Computed values

Fe₅Ir in P4/mmm, #123 by GGA-PBEsol (remark: doubtful) → magnetocrystalline anisotropy (positive for an easy axis) -0.101 meV/atom, magnetocrystalline anisotropy per volume (positive for an easy axis) -1.400 MJ/m³
W₂TiSe₄Te₂ in P3m1, #156 by rVV10 → volume 24.0 Å³ per atom
YPd₂Al in P6₃/mmc, #194, +2% biaxial strain in the (0001) plane by vdW-DF2 → calculated band gap 0.00 eV
BaCuZnGe₂ in I-4m2, #119 by r²SCAN → density of states within about 0.2 eV of the Fermi level 0.299 states/eV per atom, shear modulus (Hill average) 42.56 GPa, Young's modulus (Hill average) 105.1 GPa, elastic constant C11 123.4 GPa, elastic constant C12 35.72 GPa, elastic constant C13 45.59 GPa
La8W2Te4SeS in C2/m by HSE → volume 31.6 Å³ per atom
MoCo₄Al₅ in P4/mmm, #123, -1.2% biaxial strain in the (001) plane by r2SCAN+SOC → volume 12.0 Å³ per atom
stannite-type Cu₂HgSiTe₄, +2% uniaxial strain along [100] by TASK → calculated smallest direct gap 0.555 eV
CaN6 in Fddd, -3.6% biaxial strain in the (100) plane, other dimensions held by r²SCAN → energy relative to the unstrained cell 15.79 meV/atom, mean in-plane stress, positive in tension -5.082 GPa
Li2BeSn in F-43m by GGA-PBEsol → volume 14.6 Å³ per atom
HZO (HfZrO₄) in I4₁/a, #88, -0.5% biaxial strain in the (001) plane by GGA-PBEsol → volume 10.9 Å³ per atom
PbZn₃SSe₃ in Pmm2, #25, +1.5% uniaxial strain along [010] by r²SCAN → mean electron mass 0.28 electron masses
HfWO₄ in P-42₁m, #113 by r²SCAN (remark: doubtful) → calculated band gap 0.00 eV
C₁₀H₄Cl₅NO₂S in P-1, #2, -2% uniaxial strain along [001] by r2SCAN+D3(BJ) → longest distance from S to its first shell of neighbours 1.775 Å, mean transverse strain 0.877 %
Mg₄Pd₃Zn in R-3m, #166 by GGA-PBEsol → volume 15.9 Å³ per atom
W2CoRh in P1, P1 order with 50% unlike pairs by HSE → calculated band gap 0.00 eV
Sr₂Ti₂O₅ in Pmmm, #47 by r²SCAN → volume 13.3 Å³ per atom
thortveitite-type zinc pyrovanadate by GLLB-SC → hole mass (harmonic mean over directions) 2.317 m_e
GeBiSbTe₄ in P2₁/m, #11 by rev-vdW-DF2 → energy of formation -0.15 eV per atom
TiPtAl₂ in P2₁/m, #11 by PET-OMat-S (machine-learned potential) → shear modulus (Hill average) 61.40 GPa, Young's modulus (Hill average) 160.4 GPa, Poisson's ratio (Hill average) 0.306, longitudinal speed of sound in a polycrystal 5.243 km/s, transverse speed of sound in a polycrystal 2.772 km/s, elastic Debye temperature 370.6 K
AsOF in P41212 by MACE-MPA-0 (machine-learned potential) → volume 15.6 Å³ per atom
Ni₂AuAgPb₄ in P2/m, #10, on the lattice of Ni2AuAgSn4 by GGA-PBEsol → density of states within about 0.2 eV of the Fermi level 0.468 states/eV per atom
VB₄ in Immm, #71, on the lattice of MnB4 by TM → calculated band gap 0.00 eV
Zr₂Pd₂InP in I-42d, #122 by r²SCAN → density 7.544 g/cm³, mean distance to the nearest neighbour 2.646 Å, lattice constant a 6.171 Å, lattice constant c 12.51 Å, mean distance from the P site to its 4 nearest neighbours 2.613 Å
SO2 in Aea2 by evGW@r2SCAN → calculated smallest direct gap 8.866 eV
Na₂PtC₆N₆ in P-31m, #162, +0.5% biaxial strain in the (0001) plane by r2SCANh → calculated smallest direct gap 6.897 eV
CsRb₃P₂Cl₁₀ in Pmm2, #25 by BEEF-vdW → calculated band gap 2.94 eV
magnesium orthogermanate (Mg₂GeO₄) in Fd-3m, #227 by GGA-PBEsol → hole mass (harmonic mean over directions) 0.891 m_e, shear modulus (Hill average) 100.9 GPa, Young's modulus (Hill average) 253.0 GPa, elastic constant C11 281.1 GPa, elastic constant C12 116.5 GPa [experiment: shear modulus = 110 GPa (spinel, single crystal, 298 K), C11 = 300 GPa (spinel, single crystal, 298 K), C12 = 118 GPa (spinel, single crystal, 298 K)]
CdSnBi₂ in P4/mmm, #123 by r²SCAN → lattice constant a 4.086 Å, lattice constant c 6.871 Å, density 9.397 g/cm³, mean distance to the nearest neighbour 3.314 Å
NaLiTlPO₄ in I-4, #82 by HSE06+BSE → binding energy of the lowest direct exciton 0.753 eV, energy of the lowest bright exciton 4.043 eV, refractive index at 589 nm with excitons 2.029
Ta₃Ir₄Co in P4/mmm, #123 by SOGGA → calculated band gap 0.00 eV
InGa₆P₄As₃ in R3m, #160 by optB86b-vdW (remark: doubtful: it includes the strain energy of another functional's geometry) → energy of formation -0.32 eV per atom
Ca₃MgMo₄O₁₆ in C2, #5, +4.5% shear strain between [001] and [010] by r²SCAN → energy relative to the unstrained cell -1.140 meV/atom, shear stress -0.268 GPa